formula; symmetry; functional; mean imaginary dielectric constant ε₂ due to interband transitions at wavelengths of 800 to 2500 nm
ZnRh5Sc2B2; P4/mbm, no. 127; r2SCAN; 26
Pt4B; R-3m, no. 166; r2SCAN; 52
NaEuS2; R-3m; r2SCAN; 3.5
CaPd4As3; P4/mmm; r2SCAN; 23